Calculated properties

amorphous ZrO2 capacitor with TiN(001) electrodes and 5.2 excess O atoms per nm², Ti atom (bonded to 3 O at 1.92 to 2.08 Å and 4 N at 2.24 to 2.37 Å; bonded to the added O; 0.6 Å outside the electrode's outer plane) at interstitial O (1.7 Å into the amorphous ZrO2 from the electrode's outer plane) in a stack by PBEsol ΔSCF on r2SCAN geometries (remark: atoms' shifts narrowly missed their lab check; one small model of the interface; includes a wider rearrangement of the stack; atoms move off their sites) => Ti 2p3/2 binding energy relative to the Fermi level, calibrated to one measured line 456.72 eV, Ti 2p BE shift vs. the mean BE inside the defect-free electrode 1.19 eV, initial-state contribution to the Ti 2p core-level shift relative to the mean line position inside the electrode without the defect 1.11 eV, screening term of ΔBE(Ti 2p) vs. avg. BE inside the electrode without the defect 0.08 eV
CuAu-I ordered InGaAs2 [P-4m2], silicon-for-gallium substitution, (001) layers occupied alternately by In and Ga (in practice a mostly random solid solution), charge q = +1 by r²SCAN (remark: such values missed their lab check, which had only other elements; one k-point can split like atoms by about 0.3 eV) => initial-state E_B(defective) − E_B(pristine) for Ga 2p, averaged over 4 atoms 4.1 Å from the defect center 0.30 eV, initial-state E_B(defective) − E_B(pristine) for In 3d, averaged over 7 atoms 4.2 Å from the defect center 0.27 eV
the reaction cyclo[CH(SiI2)CHCHCHCH]* → cyclo[CH(SiI)CHCHCHCH]* + I* on Co/Si-terminated CoSi(100) by rev-vdW-DF2 => r(I···Si) of the scissile bond in the transition structure 4.19 Å, abs(ν_imag) at the TS, rigid slab 38 cm^-1, net Bader charge of the adsorbate at the transition state -0.89 e, ΔE_ZPE‡ for the forward reaction -0.01 eV
AbA/CaC/AbA-stacked 3-layer MoSe2, stacking written from the bottom layer up, anion sites capitalized, field D/ε0 applied normal to the layers, positive toward the top, no relaxation in the field by HSE06 on r2SCAN+rVV10 geometries (remark: not checked against measurements) => calculated E_g (E_ext = -2 V/nm) 1.433 eV, calculated E_g (E_ext = 0 V/nm) 1.627 eV, calculated E_g (E_ext = 2 V/nm) 1.433 eV
sapphire (Al2O3), interstitial carbon, total spin moment of 1 μB in the +1 charge state and 0 μB in the 0 charge state, with a metastable structure in the +1 charge state by HISS (remark: one charge is never the lowest (negative U); such values missed their lab check) => E_rel (q = +1, from the q = 0 geometry) 1.56 eV, dimensionless Huang–Rhys coupling constant S for the defect relaxing in charge state +1 from its charge 0 geometry 19, effective vibrational quantum ħΩ at charge +1 along the generalized coordinate Q between charge states +1 and 0 75 meV, E_rel (q = 0, from the q = +1 geometry) 1.61 eV, dimensionless Huang–Rhys coupling constant S for the defect relaxing in charge state 0 from its charge +1 geometry 20, effective vibrational quantum ħΩ at charge 0 along the generalized coordinate Q between charge states +1 and 0 75 meV
gaseous AlMe, name: methylaluminium by binary-encounter-Bethe (BEB) theory on Hartree-Fock orbitals with an ωB97M-V threshold (remark: not checked against measurements) => k_ion (Maxwellian electrons, k_BT = 2 eV) 8.6e-16 m³/s, k_ion (Maxwellian electrons, k_BT = 3 eV) 4.4e-15 m³/s, k_ion (Maxwellian electrons, k_BT = 5 eV) 1.9e-14 m³/s, k_ion (Maxwellian electrons, k_BT = 10 eV) 7.1e-14 m³/s
the aqueous equilibrium [WO3(OH)]⁻ + C6H6O2 ⇌ [WO2(C6H4O2)(OH)(H2O)]⁻, ligand, in any protonation state: catecholate by DLPNO-CCSD(T)/CBS//B3LYP-D4 plus ωB97M-V/SMD solvation with no outer waters (remark: not checked against measurements, and ωB97M-V/SMD's mean absolute error on binding constants is 8.1 log units) => log K at 25 °C 3.4
hydrogenated a-SiCN containing 39 atom % H (Si36N22C28H54 supercell), reaction Si-H + H2 → Si-H + H2 of one molecule with one Si-H bond, local environment of one typical 1.49 Å bond: 1 H, 1 N and 2 C around the attacked Si, 1 Si on the leaving H by r2SCAN on r2SCAN+rVV10 geometries (remark: not checked against measurements; the glass is a bond-switching model) => insertion energy of the intact molecule from the gas phase to a site beside the bond in the empty glass 0.12 eV
Ga-Zn-O in the amorphous phase (Ga:Zn at. ratio 1:1), Ga atom (bonded to 4 O; 3.60 Å from the defect) at an O vacancy holding two H (charge +2; as one H on metal and a hydroxyl; the missing O was bonded to 2 Ga and 1 Zn; nearest metals Ga at 1.7 Å, Ga at 2.1 Å, Zn at 2.2 Å, Zn at 3.3 Å and Zn at 3.5 Å) by r²SCAN (remark: not checked against measurements; a learned potential made the glass; without the cell's charged background, about 0.2 eV higher per unit of positive charge; with the core hole its sign may differ) => initial-state Ga 1s core-level shift (CLS) from the mean Ga binding energy in the defect-free film 0.26 eV, initial-state chemical shift of the Ga 1s XPS binding energy from the same atom's defect-free value 0.16 eV
In-Zn-O in the amorphous phase (In:Zn at. ratio 2:1), In atom (neighbours O at 2.07, 2.13, 2.20 and 2.41 Å; nearest metal In at 3.06 Å; 1.82 Å from the defect) with the most spin in its sphere at an O vacancy (charge +1; the missing O was bonded to 3 In and 1 Zn; nearest metals In at 1.8 Å, In at 2.2 Å, Zn at 2.2 Å, In at 2.8 Å and In at 3.6 Å) by LAK on r2SCAN geometries (remark: a learned potential made the glass; it may ionize in a larger cell; this form is never the stable one in HSE06) => s-orbital spin population in the atom's PAW sphere 0.126 electrons, p-projected spin density integrated over the atomic PAW sphere 0.069 electrons, d-projected spin population within the atomic PAW sphere 0.002 electrons
amorphous phase of InGaZnO4 (3 K/ps quench), In atom (bonded to 5 O; 3.17 Å from the defect) at interstitial H (charge -1; as a hydroxyl; nearest metals Ga at 2.3 Å, Ga at 2.5 Å, In at 2.7 Å, In at 2.9 Å and Ga at 2.9 Å) by r²SCAN (remark: such values missed their lab check, which had only other elements; a learned potential made the glass; it may ionize in a larger cell; metals trap two of the electrons, and in HSE06 such forms are almost never as stable as charge +1; includes a lasting rearrangement of the glass) => ¹¹⁵In C_Q 333 MHz, η (EFG) 0.66
MgO [Fm-3m], interstitial manganese by r2SCAN with HSE06 band edges (remark: a lower state may be missing) => ZPL position for electron capture by a center of charge +2 3.35 eV, lattice relaxation energy for electron capture by the +2 charge state 1.69 eV, mean phonon energy of the q → q − 1 electron-capture transition with q = +2 60 meV, lower limit on the Huang–Rhys factor for electron capture by a center of charge +2 27.9, classical energy barrier to non-radiative electron capture by the defect in charge state +2 0.41 eV, emission linewidth at 300 K for electron capture by the +2 charge state 0.83 eV
fragmentation of an isolated SnCl3(O2CH) molecule into SnCl3⁻ and O2CH upon electron attachment by B2GP-PLYP-D3(BJ)//ωB97X-D3(BJ) (remark: not checked against measurements) => E_th (thermochemical, 0 K) -0.40 eV
the reaction HCHO* → HCO* + H* on Si-terminated tetragonal WSi2(112) by harmonic transition-state theory on RPBE//rev-vdW-DF2 => log10 k_f(200 °C) in s⁻¹ 1.0, log10 k_f(300 °C) in s⁻¹ 3.1, log10 k_f(400 °C) in s⁻¹ 4.6, log10 of the reverse rate constant in s⁻¹ at 300 °C, per site at unit coverages 4.7, reactive sticking coefficient at 300 °C (log10) -3.9
polar orthorhombic (Pca21) ZrO2 with Sc on 3.12% of the cation sites and Nb on 3.12% of the cation sites, zero pressure, single Zr30ScNbO64 SQS realization, uniform (no nucleation or domain walls) switching via Pbcm with through-plane O displacement past the cations by r2SCAN+rVV10 (remark: this method missed its lab check; real films switch at far lower fields) => theoretical intrinsic coercivity from the steepest slope of the polarization-reversal path, forward 13.6 MV/cm, E_c (intrinsic, max. path slope, backward) 13.6 MV/cm
amorphous 1:3:2 indium-gallium-zinc oxide, Zn atom (bonded to 4 O at 1.90 to 2.31 Å), melt-quench model no. 3, without defects by r²SCAN (remark: such values missed their lab check; a learned potential made the glass) => C_Q(⁶⁷Zn) 49.3 MHz, η (EFG) 0.46
breaking of the In-O bond in a cluster model of In2O3, In(OH)2(H2O)-OIn(OH)2(H2O), on reaction with HBr in the aqueous phase, reactants plus 3 explicit H2O, preformed etchant complex conc. 1 M, incoming group attaches to the metal first by B3LYP-D4/C-PCM (remark: this method missed its lab check; a structure keeps a stray imaginary mode; the metal has fewer neighbors than in many solids, so may react far more easily than its film; the metal may hold too few waters; ωB97M-V's barriers on metals are below measured ones; forms with a further bridge, which can be much lower, were left out) => Gibbs free energy increase at 25 °C between the two points that define the ωB97M-V barrier 28.9 kJ/mol
dissociation of CCCC* into CCC* and C* on Si-terminated RhSi(011) (MnP structure, lattice parameters b < a < c) by rev-vdW-DF2 (remark: this method missed its lab check) => forward barrier E_a,fwd, referenced to the adsorbed reactant 2.09 eV
Ga-substituted wurtzite Al0.75Sc0.25N (33.3% cation-site substitution), zero stress, single Al20Ga16Sc12N48 SQS, homogeneous polarization switching via the nonpolar h-BN-like phase by HSE06 on r2SCAN+rVV10 geometries (remark: not checked against measurements) => switching barrier E_b 205.4 meV per formula unit
Al/Ir-terminated IrAl(110) with adsorbed CH3CHCHC(CH3)O by detailed balance with unit sticking on rev-vdW-DF2 (remark: this method missed its lab check on binding energies) => log10(k_d/s⁻¹) for desorption at 200 °C -0.3, log10(k_d/s⁻¹) for desorption at 300 °C 3.2, log10(k_d/s⁻¹) for desorption at 400 °C 5.6
interstitial H in non-crystalline Ga-Zn oxide of metal ratio Ga:Zn = 2:1, 168-atom model no. 3 by r2SCAN + transition-state theory (remark: a learned potential made the glass; the activation energy is too high, to judge by measurements) => E_a of defect diffusion in charge state +1, 100–400 °C 1.25 eV, log10 of the pre-exponential factor of the diffusion coefficient in cm²/s, q = +1, from 100 to 400 °C -1.6
the reaction Ni(PF3)4(g) + 2 SiH3Cl(g) → NiSi2(s) + 4 PF3(g) + 2 H2(g) + 2 HCl(g) by ωB97M-V with measured sublimation enthalpies and rev-vdW-DF2's formation energy of the solid (remark: this method missed its lab check) => heat of reaction at 298 K (ΔH) 1.19 eV
electron-impact fragmentation of GaH2Br gas into the cation GaHBr⁺ and the atomic anion H⁻ by B2GP-PLYP-D3(BJ)//ωB97X-D3(BJ) (remark: not checked against measurements) => E_th (thermochemical, 0 K) 10.05 eV
the gas-phase dissociative ionization e⁻ + HfMe(OMe) → Hf(OMe)⁺ + CH3 + 2 e⁻ by PBE0-D3(BJ)//ωB97X-D3(BJ) (remark: not checked against measurements) => E_th (thermochemical, 0 K) 8.99 eV